First-principles data

Within PBEsol, the neutral Pt vacancy in PtNi3GeSi3 in R3, #146 (vs. pure elements, 32 atoms/cell) is found to have a formation energy of 1.0 eV.

As substituting for Sn in SnTe3 in P4/mmm (1 in 8) was studied in r2SCAN, where its density of states within about 0.4 eV of the Fermi energy equals 0.444 states/eV per atom.

Within HSE06, In substituting for Ga (13-fold site) in BaPtPd2Ga4 in R-3m (1 in 16) is found to have a density of states within about 0.4 eV of the Fermi energy of 0.308 states/eV per atom.

Within EAM (force field), the (110) surface of Pd8Cu in I4/mmm (5.8 Å film) is found to have a surface energy γ of 1.7 J m-2.

Neutral O at an interstitial site in BaSrNCl in R3m, #160 (supercell size: 28 atoms) was studied in HSE06, where its maximum host-atom displacement equals 0.666 Å.

A neutral Ti-on-Ir antisite in HfTiIr4Zn2 in P4/mmm, #123 (vs. pure elements, 32 atoms/cell) was studied in r2SCAN, where its formation energy equals 1.7 eV.

Within r2SCAN+D3(BJ), the (110) surface of Ca2ZnGa6 in C2/m (15.1 Å film) is found to have an electron work function of 3.3 eV.

Within WC, the (11-20) surface of CoPt2Pd in R-3m (8.1 Å film) is found to have a density of states within about 0.2 eV of the Fermi energy of 1.322 states/eV per atom, a spin polarization near the Fermi level of -29.04 % and a largest on-site spin moment of 2.135 Bohr magnetons.

Within HSE06, Hf6TeS in I222, #23 is found to have a density of states within about 0.4 eV of the Fermi energy of 0.516 states/eV per atom and an energy relative to the composition-weighted average of Hf3Te and Hf3S in their I-4 forms of 24.41 meV atom⁻¹.

Tl replacing Al (next to 2 Al and 10 Pt) in Pt5Al3 in Pbam, #55 (1 out of 12) was studied in r2SCAN, where its length of lattice vector a equals 5.449 Å, its b equals 10.90 Å, its lattice constant c equals 3.996 Å, its average distance from the dopant site to its 12 nearest neighbors equals 2.876 Å and its change in average atomic volume equals 2.077 %.

Within HSE06, Ca replacing vanadium in A15 V3Pd (1 out of 24) is found to have a substitution energy of 2.8 eV.

ZrV3Ni8Ga4 in Pm-3m was studied in r2SCAN, where its density ρ equals 8.323 g cm⁻³, its mean nearest-neighbour distance equals 2.469 Å, its length of lattice vector a equals 5.829 Å, its mean interatomic distance between vanadium and its 8 nearest neighbouring atoms equals 2.489 Å and its mean interatomic distance between zirconium and its 8 nearest neighbouring atoms equals 2.635 Å.

BaCuSb in P6_3/mmc, #194 was studied in N12, where its calculated band gap equals 0.0 eV.

MgNbPt2 in P4/mmm, #123 was studied in PBEsol, where its calculated band gap equals 0.0 eV.

Within rev-vdW-DF2, the (100) surface of Ag2SnSTe2 in Cmc21 (6.6 Å film) (remark: doubtful: it includes the strain energy of another functional's geometry) is found to have a surface energy γ of 0.2 J m-2.

Within HSEsol, Hf2PSe2 in R-3m, #166 is found to have a density of states within about 0.4 eV of the Fermi energy of 0.247 states/eV per atom.